Computed values

A complex of a substitutional aluminum impurity and a substitutional sulfur impurity (AlSi–SSi) in Si (spin magnetic moments of 0 and 1 μB in charge states +1 and 0, respectively) was studied in r2SCAN meta-GGA (remark: such barriers missed their lab check, and real ones can be far lower), where its classical barrier to hole trapping by the defect in charge state 0, from configuration-coordinate curves equals 0.40 eV.
A nickel atom occupying a zirconium lattice site (NiZr) in m-ZrO2 (spin magnetic moments of 2 and 1 μB in charge states -2 and -3, respectively) was studied in HISS (remark: the carrier changes its orbital on the way; one vibration describes it poorly; such barriers missed their lab check, and real ones can be far lower), where its classical electron capture barrier at charge -2 from the configuration coordinate diagram equals 0.37 eV.
Within DD-r2SCAN, vanadium (V, which isn't a vacancy) on Si's site next to a vacancy of C in 4H-SiC [P63mc] (on the hexagonal site of C and the hexagonal site of Si, net spin 2 μB at charge +1 and 1 μB at charge 0) (remark: the spin is unsure; the carrier changes its orbital on the way; from an extrapolated curve; such barriers missed their lab check, and real ones can be far lower) is found to have a classical electron capture barrier at charge +1 from the configuration coordinate diagram of 0.94 eV.
Within DD-r2SCAN, a complex of a tin atom occupying a gallium lattice site and a vacant oxygen site (SnGa–VO) in β-Ga2O3 (CN(Ga site) = 4 O at 1.84 Å on average, CN(O site) = 3 Ga at 1.91 Å on average, total moment 1 μ_B in the +2 charge state and 0 μ_B in the +1 charge state, using the metastable structure of the +2 charge state) (remark: one charge is never the lowest (negative U); the pair isn't bound at some charges; the host also self-traps holes; such barriers missed their lab check, and real ones can be far lower) is found to have a classical barrier to hole trapping by the defect in charge state +1, from configuration-coordinate curves of 0.21 eV and a Marcus barrier for valence-band hole capture by the +1 charge state of 0.14 eV.